At the DFT-r2SCAN level, PtF3 in R-3 shows a magnetic moment of 0.2 μB per atom. Experiment gives it a saturation moment per atom of 0.2 μB (LiSbF6 type, 4.2 K, magnetization vs 1/H).
At the r2SCAN+U level, FeScF8 in Fm-3m shows a magnetic moment of 0.7 μB per atom.